{"formula": "bare W(110) surface", "case": "reaction C4H7O* → C3H7* + CO* at a full inhibitor layer of butanoic acid (bound by nPrCOOH → C4H7O* + O* + ½ H2; 4.0 per nm²), 1.48 nm² of surface per supercell", "xc": "r²SCAN+rVV10", "partial charge of the reacting W atom at the transition state from Bader analysis [e]": 1.13}